DFT results

- dissociative ionization of gas-phase InCl3(OH2) by electron impact to give InCl2(OH2)⁺ + Cl + 2e⁻: PBE0-D3(BJ)//ωB97X-D3(BJ) (remark: not checked against measurements) thermochemical onset at 0 K 11.05 eV
- In-Ga-Zn oxide (amorphous, 1:4:1 metal atomic ratio), Ga atom (bonded to 4 O at 1.81 to 1.87 Å), pristine structure from quench run 1: HSE06 on r2SCAN geometries (remark: such values missed their lab check; a learned potential made the glass) NQCC C_Q for Ga-71 19.1 MHz
- CuAl2 [I4/mcm], free-standing (101) slab, 0.75 nm thick,, slab of 12 atomic planes cleaved to leave Al 0.34 Å above the underlying Cu plane on each face, conduction along [010] at 300 K: RPBE on rescaled r2SCAN geometries (remark: not checked against measurements) ballistic conductance per unit width 6.54 G₀/nm, ballistic electrical conductance divided by cross-section area 0.664 ×10¹⁵ S/m², specific ballistic conductance (G/A) divided by its bulk value 0.704, fraction of bulk conductivity at the same constant scattering time 0.476
- SiI4 adsorbed on α-cristobalite SiO2(101) with 2.4 × 10¹⁴ OSiMe3 and 2.4 × 10¹⁴ OH per cm², molecular adsorbate, areal density 0.61 nm⁻²: r2SCAN+rVV10 (remark: distant slab atoms move, so it may depend on the cell's size; one of several forms of this termination) Bader charge on the adsorbate (net, positive for electron loss) 0.06 e, ΔE_vac on adsorption 0.12 eV
- gas-phase DEA reaction AlF(NH2) + e⁻ → Al(NH2) + F⁻: ωB97M-V//ωB97X-D3(BJ) (remark: not checked against measurements) thermochemical onset at 0 K 1.39 eV
- 0.5 ML O(3-fold hollow)/Mo(110)-(2×1), C atom (bonded to 3 H and N; C-N 1.48 Å; one of 5 alike) of intact adsorbed HfCp(NMe2)3, adsorbate coverage of 0.89 per nm²: RPBE ΔSCF on r2SCAN+rVV10 geometries (remark: not checked against measurements; at best metastable, as a reacted form is lower) shift in carbon 1s binding energy from that of carbon bonded to 3 H and N in cyclopentadienyltris(dimethylamido)hafnium vapour, on adding the work function of the surface without the adsorbate -0.61 eV
- gas-phase dissociative ionization e⁻ + MoCl3(NEt2) → MoCl3 + NEt2⁺ (rearranged) + 2 e⁻: ωB97M-V//ωB97X-D3(BJ) (remark: not checked against measurements) thermochemical onset at 0 K 7.92 eV
- In-P bond breaking by H2O in the water-solvated InCl2(H2O)-PH2 cluster model of InP, hydrolysis in pure H₂O, 3 explicit waters in addition to the reactants: ωB97M-V/C-PCM//B3LYP-D4 (remark: this method missed its lab check; the change with temperature is unreliable; the metal has fewer neighbors than in many solids, so may react far more easily than its film; the metal may hold too few waters; ωB97M-V's barriers on metals are below measured ones) per-bond log10 TST rate (rate in s⁻¹) in water alone at T = 80 °C -0.4, per-bond log10 TST rate (rate in s⁻¹) in water alone at T = 160 °C 0.4
- H atom elimination from ZrHCl upon gas-phase electron capture to leave the ZrCl⁻ anion: CCSD(T)//ωB97X-D3(BJ) (remark: not checked against measurements) thermochemical onset at 0 K 1.88 eV
- F-covered amorphous HfO2 (6.7 F atoms/nm²), reaction Hf* + F* + SiCl4(g) → HfCl* + SiFCl3(g) at a top Hf atom (originally bonded to 5 F and 1 O), 1.19 nm^2 surface supercell: RPBE//r2SCAN+rVV10 (remark: not checked against measurements; one patch of a glass that a learned potential made; the surface is metastable, as it has a lower form) ligand-uptake reaction energy 0.01 eV
- reaction [Cu(H2O)4]⁺ + C7H5N2⁻ ⇌ [Cu(C7H6N2)(OH)] + 3 H2O in aqueous solution, ligand, in any protonation state: benzimidazole: r2SCAN-D4/SMD//B3LYP-D4 with no outer waters (remark: the same calculation in ωB97M-V/SMD missed its lab check; the method's mean absolute error on like measurements is 8.8 log units) common logarithm of the equilibrium binding constant at 25 °C 19.1
- reactant complex of the gas-phase ligand exchange SiH3N(CH3)2 + Zn(C2H5)2 → SiH3CH2CH3 + Zn(N(CH3)2)(C2H5), total electron spin 0: ωB97X-D3(BJ) entropy change from the isolated reactants at 298 K and 1 bar -180.9 J/(mol K), Σq_Hirshfeld (atoms of reactant 1) 0.13 e
- gas-phase dissociation Al(MeCp)Me⁻ (rearranged) → AlMe + MeCp⁻: ωB97M-V//ωB97X-D3(BJ) (remark: not checked against measurements) energy change on dissociation at 0 K 1.33 eV
- cubic InP [F-43m], Mg at an interstitial site, lowest-energy structure on the migration pathway: HSE06 (remark: the same calculation in r2SCAN missed its lab check) V_rel (q = +2, E_F = VBM) 19.0 Å³, relaxation volume ΔV_rel of the +2 charge state, Fermi energy at the conduction band edge 47.4 Å³
- free-standing (0001) film of 5 cation layers cut from layered hexagonal (P63/mmc) GaN, Miller indices referred to a 3.3 × 3.3 × 4.7 Å cell, clean surface: one-shot HSE06 on r2SCAN+rVV10 orbitals and geometries (remark: not checked against measurements) γ_surf (mean of both faces) 0.3 J/m^2, energy relative to bulk wurtzite (P63mc) 570.2 meV per cation, energy of the crystal that it was cut from relative to the bulk wurtzite (P63mc) phase 494.8 meV per cation
- the gas-phase reaction HfCpCl3 + Si(NH2)4 → Hf(NH2)Cl3 + Si(NH2)3(cyclo[CHCHCHCHCH]), second reactant: a molecular model of an amino group; surface modeled: silicon nitride: ωB97M-V//ωB97X-D3(BJ) (remark: not checked against measurements; another of the model's groups binds in the highest saddle, which may lie too low) enthalpy change at 298 K from the separated reactants to the singlet activated complex of step 1 of 2 84.4 kJ/mol
- TiCl4 on β-Ga2O3(010) with a fluorinated surface of 2.9 terminal and 8.7 bridging F per nm², molecular adsorbate, areal density 0.73 nm⁻²: RPBE-D3//r2SCAN+rVV10 (remark: not checked against measurements; the surface is metastable, as it has a lower form) adsorption energy, negative when adsorption is favourable -0.86 eV
- Ru growth on Ru(0001) by thermal ALD with (trimethylenemethane)Ru(CO)3, O2 and NH3 pulsed in that order, doses: 10 Pa for 2 s then 100 Pa for 10 s then 100 Pa for 10 s, with 5 s purges, tmm: trimethylenemethane: a mean-field microkinetic model on optB88-vdW//rev-vdW-DF2 (worse than guessing on published processes) (remark: this model missed its lab check; the model has no sink for the precursor's carbon, so any that stays limits growth; unlimited, CVD-like growth from an endless supply of gas, with solid C favoured; the precursor alone deposits more if its residues can form a compound) net growth per cycle (GPC) of Ru at 400 °C 5.3 atoms/nm²
- free-standing (100) slab of polar orthorhombic (Pca21) ZrO2 with 8 cation layers, polar along c, each face carrying 2 H2O per 26 Å² surface cell: PBEsol on r2SCAN+rVV10 geometries (remark: not checked against measurements; sensitive to the arrangement of H) absolute difference in E_vac between the top and bottom surfaces 0.00 eV
- gas-phase reaction CF3C(O)CCOH → OHCCCO + CF3: a collision-limit estimate on PBE0-D3(BJ) with Lindemann falloff (remark: not checked against measurements) log10 of the upper limit to the rate constant in s⁻¹ at 300 °C in 100 Pa of N2 -5.7
- the gas-phase reaction GeI → Ge + I: ωB97M(2)//PBE0-D3(BJ) (remark: spin-orbit coupling is treated only roughly) enthalpy of bond dissociation at 298 K 269.1 kJ/mol
- clean Si0.25Ge0.75(001)-2×1, band of the wag of SiH2 bonded to two Si (mixed with the twist of SiH2 bonded to two Si; one mode per cell) at the reacting site after the step Si2H6(g) → Si2H5* + H* (at the two atoms of one dimer (bare Si and bare Si)), supercell cross-section 2.5 nm²: rev-vdW-DF2 (remark: not checked against measurements; the product may have lower forms) per-cell infrared absorption intensity for light polarized normal to the surface 3.4 km/mol
- adsorbed CO on Ir(111) with preadsorbed O at 5.8 atoms/nm², cell cross-section 1.03 nm^2: rev-vdW-DF2 Bader charge on the adsorbate (net) -0.06 e, ΔΦ (after minus before adsorption) 0.03 eV, harmonic ν_max of the adsorbate 2027 cm^-1
- unsupported 8-cation-layer Hf0.5Zr0.5O2 (110) slab cleaved from the tetragonal P42/nmc phase, indexed using lattice parameters 3.6, 3.6 and 5.2 Å, alternating planes of hafnium and zirconium, uptake of 2 H2O per 26 Å² cell on each face: r2SCAN+rVV10 (remark: not checked against measurements) energy of the parent bulk crystal relative to the bulk monoclinic (P21/c) phase 94.9 meV per cation